With r2SCAN+rVV10, we obtain for rhombohedral praseodymium aluminate a ρ of 6.72 g/cm3 and a decomposition energy (negative if stable) of -124 meV atom⁻¹. With r²SCAN, we obtain for Al₇CuSr₂ [P4̄m2] a ρ of 3.33 g/cm3, a decomposition energy (negative if stable) of 43 meV atom⁻¹, an energy of cohesion of 3.51 eV atom⁻¹ and an electronic DOS g(E_F) of 0.26 per eV per atom. Calculations on CdAg₂SiTe₄ [I4̄2m] with r2SCAN+rVV10 yield a ρ of 5.81 g/cm3, a decomposition energy (negative if stable) of 13 meV atom⁻¹ and an energy of cohesion of 2.99 eV atom⁻¹. With r²SCAN, we obtain for Zr2IrAl3 [P63/mmc] a ρ of 7.40 g/cm3, a decomposition energy (negative if stable) of 11 meV atom⁻¹, an energy of cohesion of 5.72 eV atom⁻¹ and an electronic DOS g(E_F) of 0.53 per eV per atom. Calculations on Sn₂CuSb₃ [Cm] with r2SCAN+rVV10 yield a ρ of 6.70 g/cm3, a decomposition energy (negative if stable) of 93 meV atom⁻¹, an energy of cohesion of 3.16 eV atom⁻¹ and an electronic DOS g(E_F) of 0.38 per eV per atom. Calculations on α-gallium oxide with r2SCAN+U yield a ρ of 6.46 g/cm3. Measurements on Ga2O3 (R-3c) find a density of 6.44 g/cm³ (α, X-ray density). With r2SCAN+D4, we obtain for As₃TeSe₂ [P3̄m1] a ρ of 5.80 g/cm3, a decomposition energy (negative if stable) of 35 meV atom⁻¹ and an electronic DOS g(E_F) of 0.02 per eV per atom. With r2SCAN+rVV10, we obtain for Cd2TeS [I-42d] a ρ of 5.42 g/cm3, a decomposition energy (negative if stable) of 19 meV atom⁻¹ and an energy of cohesion of 2.69 eV atom⁻¹. Calculations on Os₂CsO₆ [Fd3̄m] with r2SCAN+rVV10 yield a ρ of 7.81 g/cm3, a decomposition energy (negative if stable) of -44 meV atom⁻¹, an energy of cohesion of 5.29 eV atom⁻¹ and an electronic DOS g(E_F) of 0.25 per eV per atom. Calculations on Cu3Au4 [I4/mmm] with r²SCAN yield a ρ of 15.51 g/cm3, a decomposition energy (negative if stable) of 1 meV atom⁻¹, an energy of cohesion of 3.65 eV atom⁻¹ and an electronic DOS g(E_F) of 0.29 per eV per atom. With r²SCAN, we obtain for BiYLa [P4/nmm] a ρ of 7.35 g/cm3, a decomposition energy (negative if stable) of 21 meV atom⁻¹, an energy of cohesion of 4.30 eV atom⁻¹ and an electronic DOS g(E_F) of 0.71 per eV per atom. With r²SCAN, we obtain for pyrochlore V₂Lu₂O₇ [Fd3̄m] a ρ of 7.72 g/cm3, a decomposition energy (negative if stable) of 45 meV atom⁻¹, an energy of cohesion of 6.66 eV atom⁻¹ and an electronic DOS g(E_F) of 0.05 per eV per atom. Calculations on GaZr [Pnma] with r²SCAN yield a ρ of 6.95 g/cm3, a decomposition energy (negative if stable) of -52 meV atom⁻¹, an energy of cohesion of 4.99 eV atom⁻¹ and an electronic DOS g(E_F) of 0.50 per eV per atom. With r2SCAN+rVV10, we obtain for Nb₂CaO₄ [Pbcm] a ρ of 5.52 g/cm3, a decomposition energy (negative if stable) of -78 meV atom⁻¹ and an energy of cohesion of 6.86 eV atom⁻¹. With r²SCAN, we obtain for RhLaSb [Pnma] a ρ of 8.56 g/cm3, a decomposition energy (negative if stable) of -12 meV atom⁻¹, an energy of cohesion of 5.07 eV atom⁻¹ and an electronic DOS g(E_F) of 0.74 per eV per atom. With r2SCAN+rVV10, we obtain for HfCdCl₆ [P3̄1c] a ρ of 3.95 g/cm3, a decomposition energy (negative if stable) of -3 meV atom⁻¹ and an energy of cohesion of 3.88 eV atom⁻¹.